crystal & space group & system & theory & remark & result \\
\hline
La2O2(O2) & C2/m & interstitial H & derived from HSE06, and from the study of a defect (r2SCAN, against HSE06's band edges) & - & energy of formation of singly positively charged hydrogen with the Fermi energy at the hydrogen donor level 0.32 eV \\
matlockite-type barium bromide fluoride & P4/nmm, No. 129 & spin-restricted & r2SCAN+rVV10 & - & formation enthalpy -3.48 eV atom⁻¹ \\
BeS$_{4}$Zn$_{3}$ & I-42m, No. 121 & - & r2SCAN & - & B$_{0}$ 83 GPa \\
Ag3V4O12 & P1 & - & r2SCAN & - & B$_{0}$ 71 GPa \\
Br$_{6}$NbO$_{4}$Pr$_{3}$ & P6$_{3}$/m, No. 176 & - & r2SCAN+rVV10 & 4f moments left out & net magnetization 0.00 Bohr magnetons per atom \\
caesium silver antimony chloride double perovskite & Fm-3m, No. 225 & - & r2SCAN+rVV10 & - & calculated density 3.93 g/cc; ΔE vs. competing phases -14 meV per atom; atomisation energy per atom 3.13 eV atom⁻¹ \\
As$_{2}$SrZn$_{2}$ & P-3m1, No. 164 & - & r2SCAN, harmonic & - & frequency of the lowest-lying optic mode at the Brillouin-zone centre (r²SCAN, imaginary taken as negative) 66 cm-1; highest Γ-point phonon frequency without LO-TO splitting (r2SCAN) 194 cm-1; lowest r2SCAN vibrational frequency among modes that double the unit cell (negative for an imaginary mode) 37 cm-1; r2SCAN imaginary soft-mode frequency (most negative value, 0 if none) 0 cm-1; highest r2SCAN phonon frequency 228 cm-1; average phonon frequency (r2SCAN) 138 cm-1 \\
BiSTe & P2$_{1}$/c, No. 14 & - & r2SCAN+rVV10 & - & calculated density 6.81 g/cc; ΔE vs. competing phases 129 meV per atom; atomisation energy per atom 2.91 eV atom⁻¹ \\